Calculated properties

Formula; Symmetry; Case; Functional; Remark; Result
reaction Al(N(CH3)2)2(iPr-amd)* → Al(N(CH3)2)2* + iPr-amd* on Al-terminated Ni2Al3(10-11); -; iPr-amd: N,N'-diisopropylacetamidinate; RPBE//rev-vdW-DF2; -; "activation energy (Ea) relative to the adsorbed reactant state 1.51 eV; TS energy vs. gas-phase reactant 1.28 eV"
β-Ga2O3; C2/m; Au on Ga's site, charge +1, spin 1/2, on the Ga site with 6 O at a mean 2.00 Å, about C1 symmetry, nucleus: Ga with 6 O at 1.91 to 2.15 Å, 3.13 Å from the atom with the most spin; HSE06; the isotropic part lacks core polarization; "⁶⁹Ga isotropic hyperfine coupling -37.1 MHz; anisotropic part (A∥ − a_iso)/2 of the ⁶⁹Ga hyperfine interaction 0.78 MHz"
oxygen vacancy (V_O) in amorphous indium tin zinc oxide with In:Sn:Zn = 3:1:2; -; mean over 3 sites with 2 In + 1 Sn + 1 Zn around the O site, Fermi level at the conduction band minimum, against ½O2; HSE06; "a learned potential made the glass; not checked against measurements"; energy of formation for charge state +2 2.19 eV
Si; -; bismuth on a lattice site adjacent to a nitrogen interstitial, charge +1, spin 1/2, about Cs symmetry, nucleus: Si with 3 Si at 2.34 Å and 1 Bi at 2.71 Å, 6.0 Å from the atom with the most spin; PBEsol on HSE06 geometries; sensitive to the k-mesh; net unpaired spin inside the atomic Voronoi polyhedron 0.132 electrons
zinc blende SZn; -; titanium atom occupying a zinc lattice site, spin-polarized, total moment 1 μB at charge state +1 and 2 μB at charge state 0; r2SCAN; -; "ΔQ (+1/0) 1.57 amu^½ Å; largest single-atom relaxation between charge states +1 and 0 0.08 angstrom"
hydroxylated m-HfO2(-111) (2.3 terminal OH and 2.3 μ-OH per nm²); -; band of the antisymmetric Mo-Cl stretch of Cl bonded to Hf and Mo (one mode per cell) at the reacting site after the step O-H* + MoOCl4 → O-MoOCl3* + HCl, computational cell 1.3 nm² in area; rev-vdW-DF2; "such values missed their lab check in r2SCAN+rVV10; other bonds also changed, which the equation doesn't show; the product may have lower forms; less sure, as it couples to atoms that were held"; ν̃_harm 346 cm⁻¹
ordered Ga0.875Al0.125As; F-43m; indium atom occupying a gallium lattice site, site 24g of an ordered alloy, 4 As neighbours, ⟨d⟩ = 2.46 Å; DD-RSH-CAM; -; "minimum In–As interatomic distance in charge state 0 2.58 angstrom; off-center distance of the In dopant, charge state 0 0.02 angstrom"
GaSb; -; platinum atom occupying a gallium lattice site; DD-RSH-CAM; "a charge may not be stable; a further charge may be stable"; q_min (lowest stable charge state) -2 e
Si0.5Ge0.5(100)-(2×1), with one H on each dimer atom, then modified (added O: 0.8 per nm²); -; recoil ejection of SiO from the surface, kick along the outward normal to the group SiO as a whole with ligands that it shared with its neighbours, which has 3 Si-Ge and 1 O-Si bonds to the surface and whose Si lies 2.83 Å below the highest atom, 1.22 nm² cell at 0 K; r2SCAN; not checked against measurements; unrelaxed removal energy of neutral SiO (all atoms fixed) 7.38 eV
monoclinic O2Zr; -; technetium atom occupying a zirconium lattice site, charge +2, spin 1/2, about C1 symmetry, nucleus: O with 1 Tc at 1.97 Å and 3 Zr at 2.23 to 2.38 Å, 1.97 Å from the atom with the most spin; HSE06; -; "¹⁷O Fermi contact term -0.88 MHz; A_dip(¹⁷O) (A∥ = A_iso + 2A_dip) -6.65 MHz; e²qQ/h for ¹⁷O -5.06 MHz; η 0.56; net unpaired spin inside the atomic Voronoi polyhedron 0.023 electrons; local p-channel spin population (PAW-sphere projection) 0.010 electrons"
V_S–2F complex near the a-Al2O3/monolayer MoS2 interface; -; at a depth of 1.5 Å in single-layer MoS2 from interface 1; HISS; "one site in one model; includes a wider rearrangement of the stack; its depth differs with its charge; not checked against measurements"; "−ΔE for the capture of 2 free F atoms, with q = 0 before and after capture 7.71 eV; binding energy (positive if bound) relative to 2 free F atoms (Fermi level at the VBM of monolayer MoS2) 7.64 eV; binding energy (positive if bound) relative to 2 free F atoms (Fermi level at mid-gap of monolayer MoS2) 7.71 eV; binding energy (positive if bound) relative to 2 free F atoms (Fermi level at the CBM of monolayer MoS2) 7.48 eV"
dissociation of adsorbed RuCl2(CO)3 into adsorbed RuCl(CO)3 and Cl on O-precovered Ru(0001) (7.9 O atoms per nm²); -; slab area 1.02 × 10⁻¹⁴ cm² per cell; rev-vdW-DF2; the barrier may be too high, as the path starts above the reactants' lowest state; "stretched Ru-Cl bond length in the TS geometry (bond breaking) 3.39 angstrom; imaginary frequency of the transition state (magnitude, rigid slab) 38 cm⁻¹; total net Bader charge of the adsorbed species in the TS geometry -0.62 e; ZPE correction to Ea,fwd 0.01 eV"